Calculated properties

TiMo5IrAg (space group Pmm2) / DFT-PBEsol / ΘD (elastic): 362.0 K